crystal, system, method, remark, result
MoO₂Cl₂_ads + AlH₂_ads → AlH₂Cl_ads + MoO₂Cl_ads over Mo(110), -, RPBE//rev-vdW-DF2, "close to its periodic image, so may depend on the cell's size; only an estimate, as no saddle converged", barrier height from the separately adsorbed reactants 0.56 eV
reaction Ir(C2H4)2(Cp)* + O* → Ir(C2H4)2* + cyclo[CH(O)CHCHCHCH]* on Ir(111), -, r2SCAN+rVV10//rev-vdW-DF2, "the same calculation in rev-vdW-DF2 missed its lab check; only an estimate, as no saddle converged", barrier height from the separately adsorbed reactants 0.20 eV
reaction CH₃C(CH)O* + O* → CH₃C(C)O* + OH* on the Ru(101̄5) surface, -, rev-vdW-DF2, this method missed its lab check, barrier height from the separately adsorbed reactants 1.26 eV
the reaction Rh(EtCp)(chd)* + O* → Rh(cyclo[C(CHCH3)CHCHCHCH])(chd)* + OH* on Rh(211), "chd: 1,3-cyclohexadiene", RPBE//rev-vdW-DF2, -, barrier height from the separately adsorbed reactants 2.07 eV
the reaction Si2H6* + I* → SiH3SiH2* + HI* on Si-terminated TaSi2(10-12) precovered with 6.5 I per nm², 1.53 nm² cell, RPBE//rev-vdW-DF2, "the surface itself rearranges; an adsorbed state may be short-lived; the barrier may be too high, as the path starts above the reactants' lowest state; the layer rearranges into a higher form than its reference, and a lower one may exist; the search may have missed a lower arrangement of the layer; only an estimate, as no saddle converged", barrier height from the separately adsorbed reactants 3.36 eV; reverse barrier referenced to the products adsorbed separately 2.46 eV
surface reaction Rh(CH₃)(CO)₂* + H* ⟶ Rh(CO)₂* + CH₄* on the Al/Rh-terminated RhAl(110) slab, -, optB88-vdW//rev-vdW-DF2, the same calculation in rev-vdW-DF2 missed its lab check, barrier height from the separately adsorbed reactants 0.81 eV
elementary step MoO₂Cl₂* + SiCl₃* → MoO₂Cl* + SiCl₄* on Si-terminated Mo₃Si(110), -, RPBE//rev-vdW-DF2, -, barrier height from the separately adsorbed reactants 1.14 eV
reaction Al(N(CH3)2)2* + TiCpCl3* → Al(N(CH3)2)2Cl* + TiCpCl2* on Al-terminated Al3Ti(110), -, optB88-vdW//rev-vdW-DF2, the same calculation in rev-vdW-DF2 missed its lab check, barrier height from the separately adsorbed reactants 0.03 eV